First-principles data

[rev-vdW-DF2] atomic Ru adsorbed on Ru(10-11) (remark: this method missed its lab check): formation energy, Ru(s) reference = 0.82 eV
[r2SCAN+rVV10//rev-vdW-DF2] HCOO on Mo(111) (remark: the same calculation in rev-vdW-DF2 missed its lab check): reaction energy to form it from the gases H2O, CH4 and H2 = -0.23 eV
[r2SCAN+rVV10//rev-vdW-DF2] RhO on Rh(111) (remark: the same calculation in rev-vdW-DF2 missed its lab check; the slab's lower magnetic state isn't used): formation energy w.r.t. Rh(s) + H2O(g) + H2(g) = 2.07 eV
[DD-PBE0] F on O's site in amorphous InGaZnO4 of low density (5.53 g/cm³), at an O site originally bonded to Zn at 1.82 Å, Ga at 1.90 Å, In at 2.21 Å, In at 2.49 Å, Fermi level at the conduction band minimum, against ½F2 and ½O2 (remark: a learned potential made the glass; not checked against measurements; one site in one model): energy of formation for charge state +1 = 0.43 eV
[optB88-vdW//rev-vdW-DF2] CH3CH2CH2CH on Ir(111) (remark: the same calculation in rev-vdW-DF2 missed its lab check): ΔE_form (ref. CH4(g) and H2(g)) = 2.15 eV